Simulation summary

Zr2SSeTe2 in P3m1, +2% uniaxial strain along [1-100], other dimensions held / PBE+D3(BJ) / energy difference ΔE with respect to the unstrained lattice 2.993 meV per atom / uniaxial stress σ (positive in tension) 1.891 GPa
PbCdMg₂ in Pmm2, (100) in-plane biaxial strain of -3%, no out-of-plane cell relaxation / MACE-MPA-0 (machine-learned potential) / energy difference ΔE with respect to the unstrained lattice 11.51 meV per atom / half-trace of the in-plane stress tensor (compression negative) -2.691 GPa
TaSSe, sheet, biaxially strained in plane by +2% / SevenNet-0 (machine-learned potential) / energy difference ΔE with respect to the unstrained lattice 7.974 meV per atom / average in-plane stress (tensile positive) 1.869 N/m
ordered PtGe₀.₂₅Si₀.₇₅ in Pmc2₁, +2% strain applied along the [010] axis / PBE / energy difference ΔE with respect to the unstrained lattice 3.038 meV per atom / uniaxial stress σ (positive in tension) 3.159 GPa
ordered Hg₀.₈Zn₀.₂S in R3m, (101̄0) biaxial strain, ε = -0.8% / PBE / energy difference ΔE with respect to the unstrained lattice 0.783 meV per atom / half-trace of the in-plane stress tensor (compression negative) -0.618 GPa
ordered In₀.₂₅Al₀.₇₅P in R3m, (101̄0) biaxial strain, ε = +1.5% / PET-MAD-S 1.6+D3(BJ) (machine-learned potential) / energy difference ΔE with respect to the unstrained lattice 4.740 meV per atom / half-trace of the in-plane stress tensor (compression negative) 2.275 GPa
SnSSe in C2/m, +1% uniaxial strain along [010] / PBE (remark: doubtful: it includes the strain energy of another functional's geometry) / energy difference ΔE with respect to the unstrained lattice -0.533 meV per atom
Zn3SO2 in Cmc21, +0.5% biaxial strain in the (001) plane / PET-OMat-S (machine-learned potential) / energy difference ΔE with respect to the unstrained lattice 0.443 meV per atom / half-trace of the in-plane stress tensor (compression negative) 0.934 GPa
ZnCdSSe in Pmc2₁, +2.4% strain applied along the [010] axis / PBEsol / energy difference ΔE with respect to the unstrained lattice 2.466 meV per atom / uniaxial stress σ (positive in tension) 1.529 GPa
RbCl in Pm3̄m, (110) biaxial strain, ε = -1% / PBE / energy difference ΔE with respect to the unstrained lattice 0.657 meV per atom / half-trace of the in-plane stress tensor (compression negative) -0.336 GPa
zincblende HgSe in F4̄3m, (111) biaxial strain, ε = -2.4% / PBEsol / energy difference ΔE with respect to the unstrained lattice 8.897 meV per atom / half-trace of the in-plane stress tensor (compression negative) -2.001 GPa
W₃TaSi₃Ge in Pmm2, (100) in-plane biaxial strain of -2.4%, no out-of-plane cell relaxation / PET-OMAD-S (machine-learned potential) / energy difference ΔE with respect to the unstrained lattice 26.92 meV per atom / half-trace of the in-plane stress tensor (compression negative) -12.77 GPa
Zr₃S₄ in Cmmm, (100) biaxial strain, ε = -1.5% / PET-OMat-S (machine-learned potential) / energy difference ΔE with respect to the unstrained lattice 4.632 meV per atom / half-trace of the in-plane stress tensor (compression negative) -2.570 GPa
TbRhSi3 in I4mm, -0.75% biaxial strain in the (001) plane / CHGNet 0.3.0 (machine-learned potential) / energy difference ΔE with respect to the unstrained lattice 0.148 meV per atom / half-trace of the in-plane stress tensor (compression negative) -0.098 GPa
W4SeS7 in R3m, -1% biaxial strain in the (0001) plane / GFN1-xTB (tight binding) / energy difference ΔE with respect to the unstrained lattice 2.594 meV per atom / half-trace of the in-plane stress tensor (compression negative) -2.463 GPa
beta-Sn, -2.4% strain applied along the [110] axis / PET-OMAD-S (machine-learned potential) / energy difference ΔE with respect to the unstrained lattice 2.825 meV per atom / uniaxial stress σ (positive in tension) -1.465 GPa